When the reaction Al(CH3)2* → AlCH3* + CH3* (decomposition of an adsorbed fragment; the group's CH3 moves to a surface In atom that is bonded to its site, and its Al atom bonds to a surface As atom that is two bonds from its site) at two bonded surface atoms (In-CH3 and As-Al(CH3)2) on otherwise bare InAs(110) (surface supercell of 1.57 nm²) is calculated with r2SCAN+rVV10 (remark: the surface rearranged as it relaxed), the C-In distance at the transition state (a bond that the reaction forms) is 2.24 Å, the Al-As distance at the transition state (a bond that the reaction forms) is 2.48 Å, the Al-C distance at the transition state (a bond that the reaction breaks) is 2.77 Å and the lower bound on the transition state's imaginary frequency is 98 cm-1.